Simulation summary

| crystal | space group | method | result |
|---|---|---|---|
| ErWO4Cl | C2/m | r2SCAN | volume 17 Å³ per atom |
| Mg2HfPt9 | P4/mmm | r2SCAN | colour CIELAB (L*) 82; colour CIELAB (a*) -2; colour CIELAB (b*) -8; colour CIELAB (C*) 8 |
| PbBiMnO6 | P-31c | r2SCAN | field gradient Vzz (Pb) -4.20 ×10²¹ V/m²; field gradient's asymmetry (Pb) 0.20; field gradient Vzz (Bi) 17.6 ×10²¹ V/m²; field gradient's asymmetry (Bi) 0.12; quadrupole coupling size (Bi) 179 MHz; highest NQR line (Bi) 29.9 MHz |
| La2Pd7Al12 | P-6 | r2SCAN | bulk modulus 119 GPa |